DFT results

DFT-r2SCAN run on RuTe2 (ruthenium ditelluride) [Pa-3], at 300 K finished: lattice contribution to the thermal conductivity = 17 W m-1 K-1, monoisotopic lattice thermal conductivity = 19 W m-1 K-1, κ_L at 100 nm grain size = 9.8 W m-1 K-1, lattice thermal diffusivity α_L = 9.6 mm²/s, isochoric heat capacity per unit volume = 1.76 MJ/(m³ K), C_v-weighted anharmonic phonon linewidth as % of frequency = 0.21